## bare Mo(110) slab, reaction [C8H17S]* + MoCl5 → Cl* + [C8H17S]MoCl4* at a full inhibitor layer of 1-octanethiol (bound by OctSH → C8H17S* + ½ H2; 5.9 per nm²), less one molecule per cell,, at a gas pressure of 10 Pa, in a 1.54 nm² simulation cell
transition-state theory on r²SCAN+rVV10 results
remark: not checked against measurements; each molecule is taken to wait as the bound ion; from a constrained structure, not a true saddle; the adsorbed precursor is ionized, so this holds only at about one per cell; the rate leaves out the wait in a deeper state, so may be far too fast; the reference layer relaxed to a lower form; the top may be a constrained point on the way into the layer; with estimated vibrations
log10 of the net rate per site in s⁻¹ at 250 °C, ignoring competing reactions: 1.8
log10 of the net rate per site in s⁻¹ at 400 °C, ignoring competing reactions: 2.0
log10 of the net rate per site in s⁻¹ at 550 °C, ignoring competing reactions: 1.5